DFT results

compound & theory & remark & Cahill-Pohl minimum thermal conductivity at 300 K [W/(m K)] & Cahill-Pohl minimum thermal conductivity at high temperature [W/(m K)] & longitudinal speed of sound [km/s] & transverse speed of sound [km/s] \\
\hline
a-Nb$_{12.9}$Al$_{12.2}$La$_{9.8}$O$_{65.2}$ & r2SCAN+rVV10 & a learned potential made the glass & 0.95 & 1.1 & 5.30 & 2.79 \\
amorphous germanium-arsenic-selenium (34 at.% Ge, 26 at.% As and 40 at.% Se) & r2SCAN+rVV10 & a learned potential made the glass; its conductivities tend to be high & 0.35 & 0.35 & 2.71 & 1.50 \\
amorphous Ge36Sb32Te32 & r2SCAN+rVV10 & a learned potential made the glass; its conductivities tend to be high & 0.32 & 0.32 & 2.70 & 1.52 \\
a-Ti$_{29.9}$Y$_{4.1}$O$_{66}$ & r2SCAN+rVV10 & a learned potential made the glass & 1.2 & 1.5 & 6.70 & 3.51 \\
amorphous Si65La35 oxynitride with 65% N & r2SCAN+rVV10 & a learned potential made the glass & 1.0 & 1.2 & 5.91 & 3.15 \\
a-Zn$_{19.3}$Ga$_{13.4}$Sn$_{9.2}$O$_{58}$ & r2SCAN+rVV10 & a learned potential made the glass & 0.98 & 1.1 & 5.19 & 2.64 \\
amorphous germanium-antimony-selenium (30 at.% Ge, 37 at.% Sb and 33 at.% Se) & r2SCAN+rVV10 & a learned potential made the glass; its conductivities tend to be high & 0.33 & 0.33 & 2.71 & 1.47 \\
a-In$_{33}$Zn$_{8.8}$O$_{58.2}$ & r2SCAN+rVV10 & a learned potential made the glass & 0.92 & 1.0 & 5.12 & 2.55 \\